Calculated properties

At the HSE06 hybrid DFT level, hexagonal calcium selenide (CaSe) (P63/mmc) shows a computed direct gap E_g^dir of 3.40 eV and a D_calc of 3.08 g/cm³. In experiments on CaSe (Fm-3m), the density is 3.82 g/cm³. In experiments on CaSe (phase not stated), the smallest direct gap is 4.9 eV (2 K, at X). At the HSE06 hybrid DFT level, cubic ordered GaAs0.25P0.75 (P-43m) shows a computed direct gap E_g^dir of 1.95 eV, a D_calc of 4.42 g/cm³ and a ΔE vs. competing phases of 8 meV atom⁻¹.